Computed values

r2SCAN+U gives LaNiO3 (R-3c) a number of electrons in occupied 5d states per La atom of 1.1, a lanthanum 5d band centre (filled states only, Fermi level at zero) of -3.20 eV, a number of electrons in occupied 4f states per La atom of 0.2, a lanthanum 4f band centre (filled states only, Fermi level at zero) of -2.33 eV, a number of electrons in occupied 3d states per Ni atom of 8.0 and a nickel 3d band centre (filled states only, Fermi level at zero) of -3.81 eV.
r2SCAN+rVV10 predicts that C5H6O3 (P21/c) has an energy above the convex hull of 239 meV per atom, a cohesive energy of 4.81 eV atom⁻¹ and a volumetric mass density of 1.51 g/cm^3.
r2SCAN meta-GGA gives SrAg₈Se₆ (R-3) a formation energy of -0.36 eV atom⁻¹.
r2SCAN meta-GGA predicts that La₃Cu₄Ge₂ (C2/m) has a first-neighbor distance r(Cu–Ge) of 2.49 Å, a first-neighbor distance r(Cu–Cu) of 2.51 Å and a first-neighbor distance r(La–Cu) of 3.17 Å.